Task: estimate the r2SCAN result for Ce3GeO8 (space group I-42m).
Answer: splitting of the top two valence bands 0.00 eV

Task: estimate the r2SCAN result for barium cyanate (space group R-3c).
Answer: splitting of the top two valence bands 0.00 eV

Task: estimate the r2SCAN result for B8O (space group P21/m).
Answer: splitting of the top two valence bands 0.00 eV

Task: estimate the r2SCAN result for CuP4N7 (space group Pmn21).
Answer: splitting of the top two valence bands 0.00 eV

Q: What does r2SCAN give for Ag3Mg2P5O16 (space group P2/c)?
A: The splitting of the top two valence bands is 0.00 eV.

Task: estimate the r2SCAN result for Nb2Na2SeS3 (space group P3m1).
Answer: splitting of the top two valence bands 0.57 eV

Task: estimate the r²SCAN+rVV10 result for PaCsSe3 (space group Pm-3m).
Answer: splitting of the top two valence bands 0.00 eV

Task: estimate the r2SCAN result for IrNdBa3O6 (space group R-3c).
Answer: splitting of the top two valence bands 0.00 eV

Task: estimate the r2SCAN result for AcLa5N6 (space group C2/m).
Answer: splitting of the top two valence bands 0.15 eV

Q: What does r²SCAN+rVV10 give for Hg3Nb2SO4F10 (space group Fdd2)?
A: The splitting of the top two valence bands is 0.01 eV.

Task: estimate the r²SCAN+rVV10 result for Zn(NH3)CO3 (space group Pna21).
Answer: splitting of the top two valence bands 0.00 eV

Q: What does r2SCAN give for Na5LuMo4O16 (space group I41/a)?
A: The splitting of the top two valence bands is 0.00 eV.

Q: What does r²SCAN+rVV10 give for TiP2H8Br6 (space group P-3m1)?
A: The splitting of the top two valence bands is 0.00 eV.

Task: estimate the r²SCAN+rVV10 result for S (space group C2221).
Answer: splitting of the top two valence bands 0.83 eV

Task: estimate the r2SCAN result for calcium nitride chloride (space group R-3m).
Answer: splitting of the top two valence bands 0.00 eV

Task: estimate the r²SCAN+rVV10 result for potassium trichlorocuprate(I) (space group Pnma).
Answer: splitting of the top two valence bands 0.00 eV

Task: estimate the r²SCAN+rVV10 result for Nb6PbCs2Cl18 (space group R-3).
Answer: splitting of the top two valence bands 0.88 eV

Task: estimate the r2SCAN result for HgAcIO6 (space group P312).
Answer: splitting of the top two valence bands 0.00 eV

Q: What does r²SCAN+rVV10 give for BiMg2Na2As (space group P4mm)?
A: The splitting of the top two valence bands is 0.00 eV.

Q: What does r²SCAN+rVV10 give for Ga3CsS5 (space group P21/c)?
A: The splitting of the top two valence bands is 0.00 eV.

Q: What does r2SCAN give for Ca5B3O9F (space group Cm)?
A: The splitting of the top two valence bands is 0.16 eV.

Task: estimate the r2SCAN result for VBi2AgO6 (space group R3).
Answer: splitting of the top two valence bands 0.29 eV

Task: estimate the r²SCAN+rVV10 result for KBBr4 (space group Pmn21).
Answer: splitting of the top two valence bands 0.00 eV

Task: estimate the r2SCAN result for BaLi2P2O7 (space group C2/c).
Answer: splitting of the top two valence bands 0.00 eV